When a (10-10) film of Zr3O (about 8 Å thick) is calculated with vdW-DF3-opt1, the work function φ is 3.33 eV.
When orthorhombic PdLa3 (space group No. 62) is calculated with r²SCAN+SOC, the calculated bandgap is 0.00 eV.
When SiSe2 (space group P-4m2) is calculated with HSE06+D3 (remark: doubtful: the result may have an error that comes from the set-up or the analysis), the conduction-band effective mass is 0.26 m_0.
We ran SCAN on a neutral Mo-on-W antisite (site 1 of 2) in W4MoSi10 (space group Immm) (30-atom cell) and found that its near-Fermi-level density of states (DOS, window half-width ≈ 0.4 eV) is 0.091 states/eV per atom.
When Ge2SnSi3C6 (space group P1) is calculated with r2SCAN meta-GGA, the reciprocal of the direction-averaged inverse hole effective mass is 0.366 m_0.
We ran GGA-PBEsol on a film, in (10-10) orientation, of AlAuNiZr (about 11 Å thick, with Pd for the outermost Au) and found that its near-Fermi-level density of states (DOS, window half-width ≈ 0.2 eV) is 0.709 states/eV per atom.
We ran GGA-PBEsol on a (110) slab of tetragonal Zn2PdCo (space group No. 123) (6.2 Å film) and found that its work function φ is 4.83 eV.
When SnGe11 (space group Cm) is calculated with HISS, the near-Fermi-level density of states (DOS, window half-width ≈ 0.4 eV) is 0.006 states/eV per atom.
When Cl substituting for S (4-fold site) in SnS (space group Amm2) (1 in 12) is calculated with rVV10, the near-Fermi-level density of states (DOS, window half-width ≈ 0.4 eV) is 0.169 states/eV per atom.
When a (001) slab of bcc Ta (11.5 Å film) is calculated with GGA-PBEsol, the work function φ is 3.90 eV. As measured, it has a work function of 4.15 eV (single crystal, (001) face).
When Sb substituting for Ir (SbIr) (site 2 of 2) in tetragonal Ir3Fe (space group No. 123) (1 in 24) is calculated with HSE06 hybrid DFT (remark: doubtful), the total spin magnetic moment of the cell is 1.989 Bohr magnetons.
When orthorhombic Al2CuAgSe4 (space group No. 38) is calculated with GGA-PBEsol, the reciprocal of the direction-averaged inverse hole effective mass is 0.275 m_0, the Voigt–Reuss–Hill shear modulus is 20.90 GPa, the E_Hill is 56.82 GPa, the isotropic Poisson ratio (VRH) is 0.359, the polycrystalline longitudinal sound velocity is 4.374 km/s and the transverse wave speed cT in a polycrystalline solid is 2.052 km/s.